Calculated properties

PET-OMat-S (machine-learned potential) run on MgCuAs (P3m1) finished: Hill shear modulus = 19.69 GPa, isotropic Young's modulus in the Voigt–Reuss–Hill (VRH) scheme = 52.89 GPa, C11 = 128.3 GPa, C12 = 59.66 GPa, C13 = 21.78 GPa, C33 = 75.02 GPa
r2SCAN+D3(BJ) run on Hf3Sn2S7Se3 (P3m1), As substituting for Se (site 3 of 3), 1 in 9 (remark: doubtful: the moment doesn't fit the electron count, so bands are partly filled on this k-mesh) finished: theoretical HOMO-LUMO gap = 0.000 eV
PET-MAD-S 1.6 (machine-learned potential) run on Sr2Sc2Bi2S (I4/mmm) finished: bulk modulus K = 43 GPa
vdW-DF-C09 run on Mo3S3I (R-3), neutral S interstitial, 28-atom cell, from the pure elements (remark: doubtful: it includes the strain energy of another functional's geometry) finished: ΔE_f = 1.45 eV
LDA run on Cd7HgS4Se4 (P1), neutral sulfur vacancy (V_S) (site 2 of 4), 32-atom simulation cell, with respect to the elemental phases (remark: doubtful: it includes the strain energy of another functional's geometry) finished: ΔE_f = 2.56 eV
r2SCAN run on (10-10)-oriented MnAl5 surface (P-62m), thickness t = 4.0 Å finished: E_surf = 1.12 J/m²
HSE06 run on Be12Fe (I4/mmm), copper-on-iron substitution (Cu_Fe), 1 of 4 replaced finished: density of electronic states g(E) within roughly 0.4 eV on either side of the Fermi level = 0.125 states/eV per atom
r2SCAN+SOC run on HfNb2Ga2 (P4/mbm), (100) surface, 17.5 Å film finished: E_surf = 2.64 J/m²
SG4 run on CsLaTe2 (R3m), (11-20) surface, 9.3 Å film finished: theoretical bandgap energy = 1.78 eV
HISS run on Nb8Ge (Fmmm) finished: density of electronic states g(E) within roughly 0.2 eV on either side of the Fermi level = 0.717 states/eV per atom
HSEsol run on CsRbLa2O4 (P-6m2) finished: theoretical bandgap energy = 4.35 eV
HSE06 run on (11-20)-oriented Co3PdNi2 surface (P-6m2), thickness t = 7.6 Å finished: theoretical bandgap energy = 0.00 eV
SevenNet-l3i5 (machine-learned potential) run on CaPd2SiP (I4mm), neutral silicon on the palladium site (Si_Pd), 25-atom simulation cell, with respect to the elemental phases finished: ΔE_f = 1.51 eV
r2SCAN+D3(BJ)-ATM run on D03 Cu3Al, ruthenium-on-copper substitution (Ru_Cu) (next to 4 Al and 4 Cu), 1 of 24 replaced (remark: doubtful) finished: substitutional energy = -0.18 eV
BLYP run on (0 1 0)-oriented CaCuIn2 surface (Cmcm), thickness t = 10.6 Å (remark: doubtful: it includes the strain energy of another functional's geometry) finished: E_surf = 0.35 J/m²
r2SCAN run on Fe2Ga2S5 (P63/mmc), nanosheet, 1 layer thick (remark: not the ground state) finished: spin polarisation in the vicinity of the Fermi level = -99.91 %, maximum site-projected spin moment = 3.546 Bohr magnetons
PBEsol run on Y3RhAl3Sn2 (P-62m) finished: lowest Γ-point phonon frequency excluding acoustic modes (imaginary reported as negative) = 109.0 cm^-1
vdW-DF-cx run on Sc3Ru2In3 (P-62m), gallium-on-indium substitution (Ga_In), 1 of 9 replaced finished: density of electronic states g(E) within roughly 0.4 eV on either side of the Fermi level = 0.705 states/eV per atom
HSE06 run on Ga2AlN2As (Pm), neutral Al-on-Ga antisite (site 3 of 4), 24-atom cell, from the pure elements (remark: doubtful: it includes the strain energy of another functional's geometry) finished: ΔE_f = -1.09 eV
SevenNet-0 (machine-learned potential) run on (11-20)-oriented RbCaCO3F surface (P-6m2), thickness t = 12.8 Å finished: E_surf = 0.39 J/m²
r2SCAN run on ZrCuGa (Pnma), Li substituting for Cu, 1 in 8 finished: length of lattice vector a = 6.542 Å, cell parameter along the b axis = 4.152 Å, unit-cell parameter c = 7.266 Å, doped-site bond distance d_avg, averaged over the 10 nearest neighbours = 2.793 Å, lattice volume change on a per-atom basis = 0.596 %
PBEsol run on TlMo2O2Cl7 (P-1), neutral oxygen vacancy (V_O) (site 1 of 2), 24-atom simulation cell, with respect to the elemental phases finished: ΔE_f = 3.76 eV
r2SCAN run on Hf15Te10Br2 (Cm), intermediate pair configuration finished: length of lattice vector a = 15.16 Å, cell parameter along the b axis = 11.15 Å, unit-cell parameter c = 10.72 Å, shortest Br–Br distance = 4.341 Å
LDA run on KInCl3 (R3) finished: E_form = -1.61 eV/atom
r2SCAN+rVV10 run on RaPdO2 (Cmcm) finished: E_form = -1.76 eV/atom
PBEsol run on TiCuGeSi (P4/nmm) finished: E_form = -0.48 eV/atom
LDA+SOC run on elemental iron, (0001) slab, ~8 Å thick, outermost Fe replaced by Ag finished: density of electronic states g(E) within roughly 0.2 eV on either side of the Fermi level = 0.924 states/eV per atom, maximum site-projected spin moment = 0.505 Bohr magnetons, largest absolute orbital contribution to an atom's magnetic moment = 0.017 Bohr magnetons
r2SCAN run on (1 1 0)-oriented ScHfRuCo surface (P4mm), thickness t = 4.5 Å (remark: doubtful) finished: E_surf = 2.13 J/m²
r2SCAN run on ScZr4N5 (I4/m) finished: length of lattice vector a = 7.226 Å, unit-cell parameter c = 4.561 Å, ρ = 6.692 g/cm^3, average distance from each atom to its closest neighbor = 2.271 Å, shortest interatomic distance = 2.263 Å
HSEsol run on (1 0 1)-oriented Y5PdIn4 surface (P4/mmm), thickness t = 13.8 Å finished: density of electronic states g(E) within roughly 0.2 eV on either side of the Fermi level = 0.585 states/eV per atom
HSE06 run on t-zirconium oxide, rhodium-on-zirconium substitution (Rh_Zr), 1 of 16 replaced finished: length of lattice vector a = 3.588 Å, unit-cell parameter c = 5.222 Å, doped-site bond distance d_avg, averaged over the 4 nearest neighbours = 1.969 Å, lattice volume change on a per-atom basis = 0.361 %
HSE06 run on Li2HgHF6 (C2/m), neutral lithium self-interstitial (Li_i), 30-atom supercell finished: density of electronic states g(E) within roughly 0.4 eV on either side of the Fermi level = 0.185 states/eV per atom